Computed values

At the GGA-PBEsol level, Er-doped wurtzite AlN with Er on 33.3% of cation sites (stress-free, one quasi-random Al32Er16N48 cell, uniform polarization reversal through the layered hexagonal structure) (remark: the same calculation in r2SCAN+rVV10 missed its lab check; real films switch at far lower fields) shows an intrinsic coercive field from the path's steepest slope (forward) of 18.9 MV/cm and an intrinsic coercive field from the path's steepest slope (backward) of 19.3 MV/cm.
According to r2SCAN+rVV10, Sc-doped wurtzite GaN with Sc on 66.7% of cation sites (stress-free, one quasi-random Sc32Ga16N48 cell, uniform polarization reversal through the layered hexagonal structure) (remark: this method missed its lab check; real films switch at far lower fields) has an intrinsic coercive field from the path's steepest slope (forward) of 2.4 MV/cm and an intrinsic coercive field from the path's steepest slope (backward) of 2.2 MV/cm.
At the LDA level, In-doped wurtzite AlN with In on 8.33% of cation sites ((0001) film at 0% biaxial strain, one quasi-random Al44In4N48 cell, uniform polarization reversal through the layered hexagonal structure) (remark: the same calculation in r2SCAN+rVV10 missed its lab check; real films switch at far lower fields) shows an intrinsic coercive field from the path's steepest slope (forward) of 38.2 MV/cm and an intrinsic coercive field from the path's steepest slope (backward) of 38.1 MV/cm.
According to r2SCAN+rVV10, Al-doped wurtzite Ga0.75Sc0.25N with Al on 16.7% of cation sites (stress-free, one quasi-random Ga28Sc12Al8N48 cell, uniform polarization reversal through the layered hexagonal structure) (remark: this method missed its lab check; real films switch at far lower fields) has an intrinsic coercive field from the path's steepest slope (forward) of 24.4 MV/cm and an intrinsic coercive field from the path's steepest slope (backward) of 24.5 MV/cm.
At the LDA level, polar orthorhombic (Pca21) ZrO2 with Ti on 6.25% of the cation sites ((001) film at -3% biaxial strain, one quasi-random Zr30Ti2O64 cell, uniform polarization reversal through the tetragonal structure) (remark: the same calculation in r2SCAN+rVV10 missed its lab check; real films switch at far lower fields) shows an intrinsic coercive field from the path's steepest slope (forward) of 11.6 MV/cm and an intrinsic coercive field from the path's steepest slope (backward) of 11.6 MV/cm.
At the LDA level, Hf0.5Zr0.5O2:Si (polar orthorhombic, Pca2_1) with Si on 6.25% of cation sites and 3.12% of O sites vacant, the vacancies uncompensated (stress-free, one quasi-random Hf15Zr15Si2O62 cell, uniform polarization reversal with oxygen crossing the cation planes, through Pbcm) (remark: the same calculation in r2SCAN+rVV10 missed its lab check; the polar phase is strongly distorted; real films switch at far lower fields) shows an intrinsic coercive field from the path's steepest slope (forward) of 28.2 MV/cm and an intrinsic coercive field from the path's steepest slope (backward) of 18.0 MV/cm.
At the r2SCAN+rVV10 level, ferroelectric orthorhombic (Pca2_1) Hf0.5Zr0.5O2 with 1.56% uncompensated oxygen vacancies (per O site) ((001) film at -2% biaxial strain, one quasi-random Hf16Zr16O63 cell, uniform polarization reversal with the polar and spacer layers swapping roles) (remark: this method missed its lab check; real films switch at far lower fields) shows an intrinsic coercive field from the path's steepest slope (forward) of 15.1 MV/cm and an intrinsic coercive field from the path's steepest slope (backward) of 13.3 MV/cm.
According to r2SCAN+rVV10, Al–Sc co-doped polar o-phase ZrO2 (Pca2_1) with Al on 3.12% and Sc on 3.12% of cation sites, compensated by vacancies on 1.56% of O sites (stress-free, one quasi-random Zr30AlScO63 cell, uniform polarization reversal with oxygen crossing the cation planes, through Pbcm) (remark: this method missed its lab check; real films switch at far lower fields) has an intrinsic coercive field from the path's steepest slope (forward) of 13.0 MV/cm and an intrinsic coercive field from the path's steepest slope (backward) of 13.2 MV/cm.
According to r2SCAN+rVV10, polar orthorhombic (Pca21) ZrO2 with Si on 6.25% of the cation sites (stress-free, one quasi-random Zr30Si2O64 cell, uniform polarization reversal with the polar and spacer layers swapping roles) (remark: this method missed its lab check; the path passes a structure below both polar states; real films switch at far lower fields) has an intrinsic coercive field from the path's steepest slope (forward) of 23.9 MV/cm and an intrinsic coercive field from the path's steepest slope (backward) of 7.5 MV/cm.
At the LDA level, Zn-Nb co-doped wurtzite GaN with 16.7% Zn and 8.33% Nb on the cation sites (stress-free, one quasi-random Ga36Zn8Nb4N48 cell, uniform polarization reversal through the layered hexagonal structure) (remark: the same calculation in r2SCAN+rVV10 missed its lab check; real films switch at far lower fields) shows an intrinsic coercive field from the path's steepest slope (forward) of 32.5 MV/cm and an intrinsic coercive field from the path's steepest slope (backward) of 31.3 MV/cm.
According to GGA-PBEsol, polar orthorhombic (Pca21) ZrO2 with Al on 3.12% of the cation sites and F on 1.56% of the anion sites (stress-free, one quasi-random Zr31AlO63F cell, uniform polarization reversal with the polar and spacer layers swapping roles) (remark: the same calculation in r2SCAN+rVV10 missed its lab check; another path to the same state is lower; real films switch at far lower fields) has an intrinsic coercive field from the path's steepest slope (forward) of 15.3 MV/cm and an intrinsic coercive field from the path's steepest slope (backward) of 12.8 MV/cm.
At the GGA-PBEsol level, Al–Ce co-doped polar o-phase ZrO2 (Pca2_1) with Al on 6.25% and Ce on 3.12% of cation sites, compensated by vacancies on 1.56% of O sites (stress-free, one quasi-random Zr29Al2CeO63 cell, uniform polarization reversal with the polar and spacer layers swapping roles) (remark: the same calculation in r2SCAN+rVV10 missed its lab check; real films switch at far lower fields) shows an intrinsic coercive field from the path's steepest slope (forward) of 6.2 MV/cm and an intrinsic coercive field from the path's steepest slope (backward) of 5.2 MV/cm.
At the r²SCAN level, HfO2:(In,Ta) in the polar Pca2₁ phase, on 6.25% and 6.25% of cation sites respectively (stress-free, one quasi-random Hf28In2Ta2O64 cell, uniform polarization reversal with the polar and spacer layers swapping roles) (remark: the same calculation in r2SCAN+rVV10 missed its lab check; real films switch at far lower fields) shows an intrinsic coercive field from the path's steepest slope (forward) of 17.8 MV/cm and an intrinsic coercive field from the path's steepest slope (backward) of 19.7 MV/cm.
According to r2SCAN+rVV10, polar orthorhombic (Pca21) ZrO2 with Sc on 6.25% of the cation sites and compensating vacancies on 1.56% of the O sites ((001) film at -1% biaxial strain, one quasi-random Zr30Sc2O63 cell, uniform polarization reversal with oxygen crossing the cation planes, through Pbcm) (remark: this method missed its lab check; real films switch at far lower fields) has an intrinsic coercive field from the path's steepest slope (forward) of 15.1 MV/cm and an intrinsic coercive field from the path's steepest slope (backward) of 14.6 MV/cm.
At the GGA-PBEsol level, La–Ga co-doped polar o-phase Hf0.5Zr0.5O2 (Pca2_1) with La on 3.12% and Ga on 3.12% of cation sites, compensated by vacancies on 1.56% of O sites (stress-free, one quasi-random Hf15Zr15LaGaO63 cell, uniform polarization reversal with the polar and spacer layers swapping roles) (remark: the same calculation in r2SCAN+rVV10 missed its lab check; another path to the same state is lower; real films switch at far lower fields) shows an intrinsic coercive field from the path's steepest slope (forward) of 12.3 MV/cm and an intrinsic coercive field from the path's steepest slope (backward) of 12.9 MV/cm.
At the GGA-PBEsol level, polar orthorhombic (Pca21) Hf0.5Zr0.5O2 with Cd on 3.12% of the cation sites and compensating vacancies on 1.56% of the O sites (stress-free, one quasi-random Zr16Hf15CdO63 cell, uniform polarization reversal with the polar and spacer layers swapping roles) (remark: the same calculation in r2SCAN+rVV10 missed its lab check; another path to the same state is lower; real films switch at far lower fields) shows an intrinsic coercive field from the path's steepest slope (forward) of 17.1 MV/cm and an intrinsic coercive field from the path's steepest slope (backward) of 14.4 MV/cm.
At the r2SCAN+rVV10 level, polar orthorhombic (Pca21) Hf0.5Zr0.5O2 with Sc on 6.25% of the cation sites and compensating vacancies on 1.56% of the O sites ((111) film at +2% biaxial strain, one quasi-random Hf15Zr15Sc2O63 cell, uniform polarization reversal through the tetragonal structure) (remark: this method missed its lab check; real films switch at far lower fields) shows an intrinsic coercive field from the path's steepest slope (forward) of 8.3 MV/cm and an intrinsic coercive field from the path's steepest slope (backward) of 8.3 MV/cm.
At the r²SCAN level, polar orthorhombic (Pca21) HfO2 with Ce on 6.25% of the cation sites ((111) film at +1% biaxial strain, one quasi-random Hf30Ce2O64 cell, uniform polarization reversal with the polar and spacer layers swapping roles) (remark: the same calculation in r2SCAN+rVV10 missed its lab check; another path to the same state is lower; real films switch at far lower fields) shows an intrinsic coercive field from the path's steepest slope (forward) of 12.0 MV/cm and an intrinsic coercive field from the path's steepest slope (backward) of 11.8 MV/cm.
At the LDA level, polar orthorhombic (Pca21) HfO2 with Al on 12.5% of the cation sites and compensating vacancies on 3.12% of the O sites, with the dopants filling adjacent cation planes in turn, normal to the polar phase's b axis (stress-free, Hf28Al4O62 cell, uniform polarization reversal through the tetragonal structure) (remark: the same calculation in r2SCAN+rVV10 missed its lab check; the tetragonal structure is distorted; real films switch at far lower fields) shows an intrinsic coercive field from the path's steepest slope (forward) of 28.3 MV/cm and an intrinsic coercive field from the path's steepest slope (backward) of 14.3 MV/cm.
At the GGA-PBEsol level, In-doped wurtzite GaN with In on 33.3% of cation sites ((0001) film at -2% biaxial strain, one quasi-random Ga32In16N48 cell, uniform polarization reversal through the layered hexagonal structure) (remark: the same calculation in r2SCAN+rVV10 missed its lab check; real films switch at far lower fields) shows an intrinsic coercive field from the path's steepest slope (forward) of 47.6 MV/cm and an intrinsic coercive field from the path's steepest slope (backward) of 48.2 MV/cm.
According to r2SCAN+rVV10, Ga-doped wurtzite Al0.75Sc0.25N with Ga on 16.7% of cation sites ((0001) film at +1% biaxial strain, one quasi-random Al28Sc12Ga8N48 cell, uniform polarization reversal through the layered hexagonal structure) (remark: this method missed its lab check; real films switch at far lower fields) has an intrinsic coercive field from the path's steepest slope (forward) of 25.0 MV/cm and an intrinsic coercive field from the path's steepest slope (backward) of 24.4 MV/cm.
At the GGA-PBEsol level, polar orthorhombic (Pca21) Hf0.5Zr0.5O2 with Ga on 12.5% of the cation sites and Nb on 12.5% of the cation sites (stress-free, one quasi-random Hf12Zr12Ga4Nb4O64 cell, uniform polarization reversal with the polar and spacer layers swapping roles) (remark: the same calculation in r2SCAN+rVV10 missed its lab check; another path to the same state is lower; real films switch at far lower fields) shows an intrinsic coercive field from the path's steepest slope (forward) of 6.9 MV/cm and an intrinsic coercive field from the path's steepest slope (backward) of 6.1 MV/cm.
According to r²SCAN, Y–Sc co-doped polar o-phase Hf0.5Zr0.5O2 (Pca2_1) with Y on 6.25% and Sc on 6.25% of cation sites, compensated by vacancies on 3.12% of O sites (stress-free, one quasi-random Hf14Zr14Y2Sc2O62 cell, uniform polarization reversal through the tetragonal structure) (remark: the same calculation in r2SCAN+rVV10 missed its lab check; the polar phase is strongly distorted; probably an upper bound; real films switch at far lower fields) has an intrinsic coercive field from the path's steepest slope (forward) of 5.9 MV/cm and an intrinsic coercive field from the path's steepest slope (backward) of 4.8 MV/cm.
According to GGA-PBEsol, HfO2:(Y,Nb) in the polar Pca2₁ phase, on 3.12% and 3.12% of cation sites respectively (stress-free, one quasi-random Hf30YNbO64 cell, uniform polarization reversal with the polar and spacer layers swapping roles) (remark: the same calculation in r2SCAN+rVV10 missed its lab check; another path to the same state is lower; real films switch at far lower fields) has an intrinsic coercive field from the path's steepest slope (forward) of 15.2 MV/cm and an intrinsic coercive field from the path's steepest slope (backward) of 15.8 MV/cm.
At the LDA level, polar orthorhombic (Pca21) ZrO2 with Ge on 9.38% of the cation sites (stress-free, one quasi-random Zr29Ge3O64 cell, uniform polarization reversal with the polar and spacer layers swapping roles) (remark: the same calculation in r2SCAN+rVV10 missed its lab check; the polar phase is strongly distorted; real films switch at far lower fields) shows an intrinsic coercive field from the path's steepest slope (forward) of 6.8 MV/cm and an intrinsic coercive field from the path's steepest slope (backward) of 6.9 MV/cm.
According to r2SCAN+rVV10, Y-doped wurtzite Al0.75Sc0.25N with Y on 16.7% of cation sites ((0001) film at -1% biaxial strain, one quasi-random Al28Sc12Y8N48 cell, uniform polarization reversal through the layered hexagonal structure) (remark: this method missed its lab check; real films switch at far lower fields) has an intrinsic coercive field from the path's steepest slope (forward) of 25.0 MV/cm and an intrinsic coercive field from the path's steepest slope (backward) of 26.2 MV/cm.
According to r2SCAN+rVV10, HfO2:(In,Ta) in the polar Pca2₁ phase, on 12.5% and 12.5% of cation sites respectively (stress-free, one quasi-random Hf24In4Ta4O64 cell, uniform polarization reversal with oxygen crossing the cation planes, through Pbcm) (remark: this method missed its lab check; real films switch at far lower fields) has an intrinsic coercive field from the path's steepest slope (forward) of 18.8 MV/cm and an intrinsic coercive field from the path's steepest slope (backward) of 17.1 MV/cm.
At the GGA-PBEsol level, wurtzite AlN with Y on 25% of the cation sites (stress-free, one quasi-random Al36Y12N48 cell, uniform polarization reversal through the layered hexagonal structure) (remark: the same calculation in r2SCAN+rVV10 missed its lab check; real films switch at far lower fields) shows an intrinsic coercive field from the path's steepest slope (forward) of 22.6 MV/cm and an intrinsic coercive field from the path's steepest slope (backward) of 20.6 MV/cm.
According to LDA, ZrO2:(In,Ta) in the polar Pca2₁ phase, on 12.5% and 12.5% of cation sites respectively (stress-free, one quasi-random Zr24In4Ta4O64 cell, uniform polarization reversal through the tetragonal structure) (remark: the same calculation in r2SCAN+rVV10 missed its lab check; real films switch at far lower fields) has an intrinsic coercive field from the path's steepest slope (forward) of 9.4 MV/cm and an intrinsic coercive field from the path's steepest slope (backward) of 13.2 MV/cm.
At the r²SCAN level, polar orthorhombic (Pca21) ZrO2 with Mg on 9.38% of the cation sites and compensating vacancies on 4.69% of the O sites (stress-free, one quasi-random Zr29Mg3O61 cell, uniform polarization reversal through the tetragonal structure) (remark: the same calculation in r2SCAN+rVV10 missed its lab check; a more distorted form of the stress-free polar phase is lower; probably an upper bound; real films switch at far lower fields) shows an intrinsic coercive field from the path's steepest slope (forward) of 6.7 MV/cm and an intrinsic coercive field from the path's steepest slope (backward) of 5.2 MV/cm.
At the r2SCAN+rVV10 level, polar orthorhombic (Pca21) ZrO2 with Te on 6.25% of the cation sites (stress-free, one quasi-random Zr30Te2O64 cell, uniform polarization reversal with the polar and spacer layers swapping roles) (remark: this method missed its lab check; the saddle didn't fully converge; another path to the same state is lower; real films switch at far lower fields) shows an intrinsic coercive field from the path's steepest slope (forward) of 16.3 MV/cm and an intrinsic coercive field from the path's steepest slope (backward) of 16.4 MV/cm.
According to r2SCAN+rVV10, polar orthorhombic (Pca21) Hf0.5Zr0.5O2 with Ti on 12.5% of the cation sites (stress-free, one quasi-random Hf14Zr14Ti4O64 cell, uniform polarization reversal with oxygen crossing the cation planes, through Pbcm) (remark: this method missed its lab check; real films switch at far lower fields) has an intrinsic coercive field from the path's steepest slope (forward) of 13.4 MV/cm and an intrinsic coercive field from the path's steepest slope (backward) of 13.4 MV/cm.